Computed values

With DFT-r2SCAN, we obtain for Ti12ON2 (space group #149) a net magnetic moment μ of 0.0 Bohr magnetons per atom.